First-principles data

AgCu2Se2 (Pmma) by r2SCAN meta-GGA → net moment 0.00 μB per atom
AcPtBi (P63/mmc) by r2SCAN meta-GGA → volume 28.7 Å³ per atom
rhombohedral RbTe2Ti(10-11) surface (R-3m, No. 166) by r2SCAN meta-GGA → surface energy 0.22 J/m²
monoclinic Bi2SeSi2 (P2/m, No. 10) by r2SCAN+rVV10 → energy of formation -0.10 eV per atom